Task: estimate the r²SCAN+D4 result for WTe2S2O15 (Cc, no. 9).
Answer: formation energy -1.30 eV per atom

Q: What does r²SCAN+rVV10 give for GdLu2Al5O12 (I-42d)?
A: The shear modulus is 114 GPa and the Young's modulus is 287 GPa.